First-principles data

Compound	Space group	System	Theory	Result
Ti4AlC3	P63/mmc	Ni substituting for Al, 16.7% Ni	r²SCAN+rVV10	density of states within about 0.4 eV of the Fermi level 0.326 states/eV per atom
Si4C3Ge	Pm	-	GGA-PBEsol	energy of formation 0.08 eV per atom
trinickel silicide (Ni3Si)	Pm-3m	iridium on the nickel site (IrNi), site fraction 1/24	GGA-PBEsol	density of states within about 0.4 eV of the Fermi level 0.678 states/eV per atom
Si5C3	P3m1	(11-20) surface, 6.3 Å film	non-SCC DFTB (tight binding)	surface energy 1.17 J/m²